DFT results

1. 15R-SiC, uniaxially strained by +1.6% along [1-100]: HSE computed electronic band gap 2.76 eV; vs measured: unstrained SiC (15R, R3m): band gap 3.0 eV (indirect)
2. Pb₃Hg₅Se₈ (P3m1, no. 156): GGA-PBEsol computed electronic band gap 0.00 eV
3. FeC4O4 (Ibam), -1% uniaxial strain along [100]: r2SCAN0 computed electronic band gap 4.19 eV
4. Hf₂Se₅S (Pm, no. 6): HSE06+D3(BJ) computed electronic band gap 0.98 eV
5. Y₂WMoSi₂C (Cm, no. 8), uniaxially strained by -2% along [001]: GGA-PBEsol computed electronic band gap 0.00 eV
6. ZrGeO₄ (Cm, no. 8): GW (G0W0@PBEsol) computed electronic band gap 4.95 eV
7. MgY₂HfO₆ (R-3, no. 148): r²SCAN computed electronic band gap 5.15 eV
8. Pb₅CdS₃Te₃ (P3m1, no. 156): r2SCANh computed electronic band gap 0.86 eV
9. MgHf₄TiNi₆ (Imm2, no. 44), (001) plane strained biaxially by +1%: GGA-PBEsol computed electronic band gap 0.00 eV
10. Sr₄Sn₃O₁₀ (I4/mmm, no. 139), biaxially strained by +2.4% in the (100) plane, cell otherwise fixed: r2SCAN50 computed electronic band gap 6.41 eV
11. Ti3Pd5 (P4/mmm), +2.4% uniaxial strain along [100], other dimensions held: GGA-PBEsol computed electronic band gap 0.00 eV
12. Xe (P6₃/mmc, no. 194), pressure: 6 GPa: HSE06+D3 computed electronic band gap 7.70 eV; vs measured: Xe (solid) at ambient pressure: band gap 9.28 eV (Wannier exciton series limit, exciton absorption spectra)
13. Co6CdCu2Si3 (Cmmm): HISS computed electronic band gap 0.00 eV
14. BaSrAu₃ (Amm2, no. 38), pressure: 4 GPa: GGA-PBEsol computed electronic band gap 0.00 eV
15. C₆H₃I₂NSe₃ (P-1, no. 2), uniaxially strained by +3% along [010]: HSE06+D3 computed electronic band gap 1.01 eV
16. Al₂CS (I-42d, no. 122): HSEsol computed electronic band gap 2.42 eV